DFT results

At the ωB97M-V/SMD//B3LYP-D4 level, the third transition state in the aqueous cleavage of the Si-N bond of Si(NHSiH3)(OH)2-NHSiH3 (a cluster model of silicon nitride) by OH⁻ with N(CH3)4⁺ (3 further explicit waters, etchant at 1 mol/L, its parts already together, associative path; at this point: Si-N breaks and H transfer) shows a Si-N WBO (bond to leaving group) of 0.22, a net atomic charge of the silicon centre from intrinsic atomic orbitals of 1.82 e and an IAO-derived partial atomic charge on the N being displaced of -0.95 e.

At the ωB97M-V/SMD//B3LYP-D4 level, the fourth intermediate in the aqueous cleavage of the Si-N bond of SiF3-NHSiF3 (a cluster model of silicon nitride) by water (helped by H3PO4) (3 further explicit waters, etchant at 1 mol/L, associative path; at this point: adduct) shows a Si-N WBO (bond to leaving group) of 0.34, a net atomic charge of the silicon centre from intrinsic atomic orbitals of 1.94 e and an IAO-derived partial atomic charge on the N being displaced of -0.99 e.

At the ωB97M-V/SMD//B3LYP-D4 level, the second intermediate in the aqueous cleavage of the Si-N bond of SiF2-NH in the ring SiF2NH(SiH2NH)3 (a cluster model of silicon nitride) by water (helped by H3PO4) (3 further explicit waters, etchant at 1 mol/L, associative path; at this point: adduct) shows a Si-N WBO (bond to leaving group) of 0.55, a net atomic charge of the silicon centre from intrinsic atomic orbitals of 1.90 e, an IAO-derived partial atomic charge on the N being displaced of -0.97 e and a Si–O Wiberg index for the newly created bond of 0.53.

At the ωB97M-V/SMD//B3LYP-D4 level, the first transition structure in the reaction where H3PO4 cleaves the Si–N bond of SiF3–N(SiH3)2 (a molecular model of silicon nitride) in water (4 further explicit waters, etchant at 1 mol/L, associative path; at this point: Si-O forms) shows a Si-N WBO (bond to leaving group) of 0.81, a net atomic charge of the silicon centre from intrinsic atomic orbitals of 2.02 e, an IAO-derived partial atomic charge on the N being displaced of -1.34 e and a Wiberg bond index of the forming Si–O bond of 0.15.

At the ωB97M-V/SMD//B3LYP-D4 level, the fifth transition state in the aqueous cleavage of the Si-N bond of Si(CH3)(NH2)2-NHSiH3 (a cluster model of SiCN) by HF2⁻ with NH4⁺ (3 further explicit waters, etchant at 1 mol/L, its parts already together, associative path; at this point: H transfer) shows a Si-N WBO (bond to leaving group) of 0.41, a net atomic charge of the silicon centre from intrinsic atomic orbitals of 1.74 e and an IAO-derived partial atomic charge on the N being displaced of -0.92 e.

According to ωB97M-V/SMD//B3LYP-D4, the fifth transition state in the aqueous cleavage of the Si-N bond of Si(NH2)F2-N(SiH3)2 (a cluster model of silicon nitride) by H3PO4 with H3O⁺ (3 further explicit waters, etchant at 1 mol/L, its parts already together, associative path; at this point: Si-N breaks) has a Si-N WBO (bond to leaving group) of 0.03, a net atomic charge of the silicon centre from intrinsic atomic orbitals of 1.97 e and an IAO-derived partial atomic charge on the N being displaced of -1.19 e.

At the ωB97M-V/SMD//B3LYP-D4 level, TS1 for H3PO4 cleavage of the Si-N bond in SiH(OH)2-NHSiH3, a Si3N4 cluster model, in the presence of H3O⁺ in water (3 further explicit waters, etchant at 1 mol/L, its parts already together, associative path; at this point: Si-O forms and H transfer) shows a Si-N WBO (bond to leaving group) of 0.48, a net atomic charge of the silicon centre from intrinsic atomic orbitals of 1.60 e, an IAO-derived partial atomic charge on the N being displaced of -0.94 e and a Wiberg bond index of the forming Si–O bond of 0.26.

According to ωB97M-V/SMD//B3LYP-D4, the second intermediate that forms as the HF2⁻ ion splits the Si–N bond of an aqueous SiF3-N(SiH3)2 cluster used to model Si3N4 (no further explicit waters, etchant at 1 mol/L, associative path; at this point: adduct) has a Si-N WBO (bond to leaving group) of 0.38, a net atomic charge of the silicon centre from intrinsic atomic orbitals of 1.99 e and an IAO-derived partial atomic charge on the N being displaced of -1.10 e.

According to ωB97M-V/SMD//B3LYP-D4, the second saddle point along the path for aqueous-phase Si–N cleavage by H2F3⁻ in a Si(NH2)2(OH)–NH2 cluster representing silicon nitride (3 further explicit waters, etchant at 1 mol/L, associative path; at this point: Si-N breaks) has a Si-N WBO (bond to leaving group) of 0.08, a net atomic charge of the silicon centre from intrinsic atomic orbitals of 1.88 e and an IAO-derived partial atomic charge on the N being displaced of -0.86 e.

According to ωB97M-V/SMD//B3LYP-D4, the second intermediate in the aqueous cleavage of the Si-N bond of Si(NHSiH3)(NH2)2-NH2 (a cluster model of silicon nitride) by HF with H3PO4 (3 further explicit waters, etchant at 1 mol/L, its parts already together, associative path; at this point: adduct) has a Si-N WBO (bond to leaving group) of 0.45, a net atomic charge of the silicon centre from intrinsic atomic orbitals of 1.74 e and an IAO-derived partial atomic charge on the N being displaced of -0.75 e.

At the ωB97M-V/SMD//B3LYP-D4 level, the second transition state in the aqueous cleavage of the Si-N bond of Si(CH3)(OH)2-NHSiH3 (a cluster model of SiCN) by F⁻ with NH4⁺ (3 further explicit waters, etchant at 1 mol/L, its parts already together, associative path; at this point: H transfer) shows a Si-N WBO (bond to leaving group) of 0.51, a net atomic charge of the silicon centre from intrinsic atomic orbitals of 1.78 e and an IAO-derived partial atomic charge on the N being displaced of -1.09 e.

At the ωB97M-V/SMD//B3LYP-D4 level, the intermediate in the aqueous cleavage of the Si-N bond of Si(NH2)2(OH)-NH2 (a cluster model of silicon nitride) by F⁻ with NH4⁺ (3 further explicit waters, etchant at 1 mol/L, its parts already together, associative path; at this point: adduct) shows a Si-N WBO (bond to leaving group) of 0.39, a net atomic charge of the silicon centre from intrinsic atomic orbitals of 1.81 e, an IAO-derived partial atomic charge on the N being displaced of -0.77 e and a Si–F Wiberg index for the newly created bond of 0.50.

At the ωB97M-V/SMD//B3LYP-D4 level, the first transition state in the aqueous cleavage of the Si-N bond of Si(CH3)2(NH2)-NHSiH3 (a cluster model of SiCN) by two HF (3 further explicit waters, etchant at 1 mol/L, its parts already together, associative path; at this point: Si-F forms and H transfer) shows a Si-N WBO (bond to leaving group) of 0.79, a net atomic charge of the silicon centre from intrinsic atomic orbitals of 1.59 e, an IAO-derived partial atomic charge on the N being displaced of -1.15 e and a Wiberg bond index of the forming Si–F bond of 0.15.

At the ωB97M-V/SMD//B3LYP-D4 level, the initial intermediate of aqueous F⁻ cleavage of the Si-N bond in Si(OH)3-N(CH3)SiH3, a cluster model for SiCN (3 further explicit waters, etchant at 1 mol/L, associative path; at this point: adduct) shows a Si-N WBO (bond to leaving group) of 0.69, a net atomic charge of the silicon centre from intrinsic atomic orbitals of 1.86 e, an IAO-derived partial atomic charge on the N being displaced of -1.01 e and a Si–F Wiberg index for the newly created bond of 0.48.

According to ωB97M-V/SMD//B3LYP-D4, the first transition state in the aqueous cleavage of the Si-N bond of Si(CH3)(NH2)2-NHSiH3 (a cluster model of SiCN) by F⁻ with NH4⁺ (3 further explicit waters, etchant at 1 mol/L, its parts already together, associative path; at this point: Si-F forms) has a Si-N WBO (bond to leaving group) of 0.83, a net atomic charge of the silicon centre from intrinsic atomic orbitals of 1.67 e, an IAO-derived partial atomic charge on the N being displaced of -1.16 e and a Wiberg bond index of the forming Si–F bond of 0.17.

According to ωB97M-V/SMD//B3LYP-D4, intermediate 2 for water attack cleaving the Si–N bond of SiF3–N(CH3)2, a cluster model of SiCN, in aqueous solution (3 further explicit waters, in pure water, associative path; at this point: adduct) has a Si-N WBO (bond to leaving group) of 0.70, a net atomic charge of the silicon centre from intrinsic atomic orbitals of 1.95 e, an IAO-derived partial atomic charge on the N being displaced of -0.70 e and a Si–O Wiberg index for the newly created bond of 0.65.